Calculated properties

gaseous Cu(acac)(OH2), name: (acetylacetonato)(aqua)copper by binary-encounter-Bethe (BEB) theory on Hartree-Fock orbitals with an ωB97M-V threshold (remark: not checked against measurements; its ionization threshold is unsure) -> electron-impact total ionization cross section (TICS) at 8 eV 0.0446 Å², electron-impact total ionization cross section (TICS) at 10 eV 0.478 Å², electron-impact total ionization cross section (TICS) at 12 eV 0.994 Å²
RhCl(PF3)2(ads) → RhCl(PF3)(ads) + PF3(ads) on Al-covered Rh(111), initial Al coverage 11.4 atoms nm⁻², 1.57 nm² surface supercell by optB88-vdW//rev-vdW-DF2 (remark: the same calculation in rev-vdW-DF2 missed its lab check on clean surfaces' barriers; the surface itself rearranges; counts from the reactant's rearranged layer; the top may be too high, as its layer is in a higher form than the reactant's; the search may have missed a lower arrangement of the layer) -> ETS − E(gas-phase reactant) -3.49 eV